Simulation summary

When AuSnBi (space group F-43m) is calculated with r²SCAN, the volume is 27 Å³ per atom. When LaYO3 (space group C2/m) is calculated with r2SCAN+rVV10, the volume is 15 Å³ per atom. We ran mBEEF on YAu2Al (space group Fm-3m) and found that its volume is 19 Å³ per atom. We ran PET-OMat-S (machine-learned potential) on Hg2Zn2STe3 (space group Pm) (pressurized to 2 GPa) and found that its volume is 29 Å³ per atom.